Simulation summary

triple perovskite barium nickel niobate; r2SCAN+U; mean onsite force constant of the barium atoms 114 N/m; mean onsite force constant of the nickel atoms 154 N/m; mean onsite force constant of the niobium atoms 468 N/m; mean onsite force constant of the oxygen atoms 176 N/m
Sr4CaTe5 (I4/mmm); r2SCAN+rVV10; mean onsite force constant of the strontium atoms 68 N/m; mean onsite force constant of the calcium atoms 47 N/m; mean onsite force constant of the tellurium atoms 67 N/m
Cl6 Mg1 Rb1 Sc1 (P-31c); r2SCAN+rVV10; mean onsite force constant of the rubidium atoms 31 N/m; mean onsite force constant of the magnesium atoms 93 N/m; mean onsite force constant of the scandium atoms 173 N/m; mean onsite force constant of the chlorine atoms 71 N/m
paraelectric antimony sulfoiodide; r2SCAN+rVV10; mean onsite force constant of the antimony atoms 106 N/m; mean onsite force constant of the sulfur atoms 113 N/m; mean onsite force constant of the iodine atoms 47 N/m
CrVO4-type thallium(III) phosphate; DFT-r2SCAN; mean onsite force constant of the thallium atoms 223 N/m; mean onsite force constant of the phosphorus atoms 936 N/m; mean onsite force constant of the oxygen atoms 316 N/m
grossite calcium dialuminate; DFT-r2SCAN; mean onsite force constant of the calcium atoms 128 N/m; mean onsite force constant of the aluminum atoms 457 N/m; mean onsite force constant of the oxygen atoms 296 N/m
Ag6 F12 Ti1 (R-3); DFT-r2SCAN; mean onsite force constant of the silver atoms 96 N/m; mean onsite force constant of the titanium atoms 418 N/m; mean onsite force constant of the fluorine atoms 78 N/m
Ag2 In2 S3 Te1 (C2); r2SCAN+rVV10; mean onsite force constant of the silver atoms 46 N/m; mean onsite force constant of the indium atoms 145 N/m; mean onsite force constant of the tellurium atoms 121 N/m; mean onsite force constant of the sulfur atoms 125 N/m
bcc molybdenum; DFT-r2SCAN; mean onsite force constant of the molybdenum atoms 221 N/m
Cs3 Se6 Sr2 U1 (C2/m); r2SCAN+rVV10; mean onsite force constant of the cesium atoms 31 N/m; mean onsite force constant of the strontium atoms 77 N/m; mean onsite force constant of the uranium atoms 221 N/m; mean onsite force constant of the selenium atoms 75 N/m
orthorhombic gadolinium pyrosilicate (Pnma); DFT-r2SCAN; mean onsite force constant of the gadolinium atoms 210 N/m; mean onsite force constant of the silicon atoms 743 N/m; mean onsite force constant of the oxygen atoms 295 N/m
Ba3V2O3S4 (P63); DFT-r2SCAN; mean onsite force constant of the barium atoms 78 N/m; mean onsite force constant of the vanadium atoms 435 N/m; mean onsite force constant of the oxygen atoms 223 N/m; mean onsite force constant of the sulfur atoms 101 N/m
dysprosium vanadate (I41/amd); DFT-r2SCAN; mean onsite force constant of the dysprosium atoms 216 N/m; mean onsite force constant of the vanadium atoms 822 N/m; mean onsite force constant of the oxygen atoms 249 N/m
Au1 Cs1 S3 (C2/c); r2SCAN+rVV10; mean onsite force constant of the cesium atoms 26 N/m; mean onsite force constant of the gold atoms 143 N/m; mean onsite force constant of the sulfur atoms 142 N/m
O6 Rh1 Sr4 (R-3c); DFT-r2SCAN; mean onsite force constant of the strontium atoms 122 N/m; mean onsite force constant of the rhodium atoms 492 N/m; mean onsite force constant of the oxygen atoms 135 N/m
Ca2 Hf3 O8 (C2/m); DFT-r2SCAN; mean onsite force constant of the calcium atoms 121 N/m; mean onsite force constant of the hafnium atoms 400 N/m; mean onsite force constant of the oxygen atoms 201 N/m
Fe1 Mg1 O14 P4 V1 (P1); r2SCAN+U; mean onsite force constant of the magnesium atoms 153 N/m; mean onsite force constant of the iron atoms 270 N/m; mean onsite force constant of the vanadium atoms 341 N/m; mean onsite force constant of the phosphorus atoms 1014 N/m; mean onsite force constant of the oxygen atoms 371 N/m
Rb5(HF2)F4·2H2O (Pccn); DFT-r2SCAN; mean onsite force constant of the rubidium atoms 42 N/m; mean onsite force constant of the oxygen atoms 491 N/m; mean onsite force constant of the hydrogen atoms 207 N/m; mean onsite force constant of the fluorine atoms 71 N/m
Cs1 Se3 Sn1 (P-1); r2SCAN+rVV10; mean onsite force constant of the cesium atoms 25 N/m; mean onsite force constant of the tin atoms 176 N/m; mean onsite force constant of the selenium atoms 99 N/m
ZrCoSn (P-62m); DFT-r2SCAN; mean onsite force constant of the zirconium atoms 144 N/m; mean onsite force constant of the cobalt atoms 128 N/m; mean onsite force constant of the tin atoms 175 N/m
hafnium germanate (I41/amd); DFT-r2SCAN; mean onsite force constant of the hafnium atoms 350 N/m; mean onsite force constant of the germanium atoms 613 N/m; mean onsite force constant of the oxygen atoms 281 N/m
Ba2 O8 P2 Pd1 (C2/m); DFT-r2SCAN; mean onsite force constant of the barium atoms 101 N/m; mean onsite force constant of the palladium atoms 337 N/m; mean onsite force constant of the phosphorus atoms 985 N/m; mean onsite force constant of the oxygen atoms 324 N/m
AgZnPS4 (I-4); DFT-r2SCAN; mean onsite force constant of the silver atoms 50 N/m; mean onsite force constant of the zinc atoms 102 N/m; mean onsite force constant of the phosphorus atoms 351 N/m; mean onsite force constant of the sulfur atoms 161 N/m
C2H10N2O12S4Zn3 (C2/c); r2SCAN+rVV10; mean onsite force constant of the nitrogen atoms 988 N/m; mean onsite force constant of the hydrogen atoms 251 N/m; mean onsite force constant of the zinc atoms 179 N/m; mean onsite force constant of the carbon atoms 856 N/m; mean onsite force constant of the sulfur atoms 694 N/m; mean onsite force constant of the oxygen atoms 285 N/m